First-principles data

| compound | symmetry | system | theory | remark | result | experimental value |
|---|---|---|---|---|---|---|
| Ge3HfPd3Sc2 | Amm2 | (010) face, slab thickness = 5.8 Å | rev-vdW-DF2 | - | work function 3.71 eV | - |
| Pd8SeTe | C2 | - | PET-OMAD-S (machine-learned potential) | - | shear modulus (Hill average) 28.08 GPa; Young's modulus (Hill average) 79.52 GPa; highest zone-centre vibration of the computed cell 231.6 cm⁻¹; Poisson's ratio (Hill average) 0.416; longitudinal speed of sound in a polycrystal 4.167 km/s; transverse speed of sound in a polycrystal 1.581 km/s | - |
| PdZnIn4 | P4/mmm | (101) surface, 11.1 Å film | r²SCAN | - | mean distance to the nearest neighbour 2.761 Å; distance between the film's outermost nuclei 9.389 Å; shortest distance between two atoms 2.722 Å | - |
| RuNi2Cu2 | R-3m | (11-20) surface, 7.7 Å film | PBEsol | - | work function 4.58 eV | - |
| CMgN2 | I-42d | (110) face, slab thickness = 6.3 Å | HSE06 | - | calculated band gap 5.54 eV | - |
| TaNi2Te3 | - | Co substituting for Ni (9-fold site) in a sheet, 1 in 12 | r²SCAN | - | density of states within about 0.4 eV of the Fermi level 0.578 states/eV per atom | - |
| Th2NSbO | I-4m2 | (100) surface, 6.0 Å film | PBEsol | - | work function 2.64 eV | - |
| Nb3Ru7Ir2 | P-4m2 | neutral Ru vacancy (site 1 of 4), 48-atom cell | r²SCAN | - | density of states within about 0.4 eV of the Fermi level 0.941 states/eV per atom | - |
| thiospinel Co2NiS4 | - | - | r²SCAN | - | density of states within about 0.4 eV of the Fermi level 0.542 states/eV per atom | - |
| Cd2P4SiSn | I-4 | (100) face, slab thickness = 14.4 Å | LDA | doubtful: it includes the strain energy of another functional's geometry | surface energy 0.95 J/m2 | - |
| F6GaLiTl2 | P-3m1 | neutral thallium vacancy, cell size N_atoms = 30 | PBEsol | - | net spin moment of the cell 1 μB; largest spin moment on one atom 0.301 μB | - |
| β-Ge3N4 | - | silver at the germanium position, doped with 5.56% silver | HSE06 | - | calculated widest gap near the Fermi level 1.532 eV; calculated gap between filled and empty levels 0.838 eV; net spin moment of the cell 3 μB; largest spin moment on one atom 0.657 μB | - |
| monoclinic O3Y2 | - | lead at the yttrium position (site 2 of 3), 1/12 substitution | r²SCAN | - | substitution energy 7.80 eV | - |
| Ca4GaP | P4/mmm | neutral native phosphorus interstitial, cell size N_atoms = 24 | HSE12s | - | density of states within about 0.4 eV of the Fermi level 0.298 states/eV per atom | - |
| Fe4Pt | I4/m | cobalt at the platinum position, 1/5 substitution | HSE06 | doubtful: it includes the strain energy of another functional's geometry | substitution energy 0.33 eV | - |
| In3AsS3 | Cm | (010) surface, 8.1 Å film | r²SCAN | - | surface energy 0.41 J/m2 | - |
| YScN2 | I41/amd | (001) surface, 13.9 Å film | HISS | - | ionization energy 4.03 eV | - |
| HgTe3Zn2 | Cc | - | HSE06 | - | volume 30.9 Å³/atom | - |
| GeSi2 | Pmna | Al substituting for Si (next to 4 Si), 1 in 16 | PBEsol | - | substitution energy 0.77 eV | - |
| AgCaLaSe3 | P2_1/m | neutral selenium vacancy (next to 1 Ag), 24-atom simulation cell, with respect to the elemental phases | SCAN+rVV10 | doubtful: it includes the strain energy of another functional's geometry | defect formation energy 3.48 eV | - |
| Cu3O12Ti4 | Im-3 | neutral native oxygen interstitial, 38-atom simulation cell, with respect to the elemental phases | r²SCAN | - | defect formation energy 1.84 eV | - |
| SiTi | Cmcm | - | r²SCAN | - | calculated band gap 0.00 eV | SiTi (Pnma): band gap 0 eV (metallic, no gap) |
| AgAuSb | F-43m | neutral carbon in an interstitial position, cell size N_atoms = 24 | r²SCAN | - | largest shift of a host atom 0.478 Å | - |
| Al2Ga2P3Sb | C2 | neutral phosphorus antisite on the aluminum site, cell size N_atoms = 32 | PBEsol | doubtful | net spin moment of the cell 0.331 μB; largest spin moment on one atom 0.038 μB | - |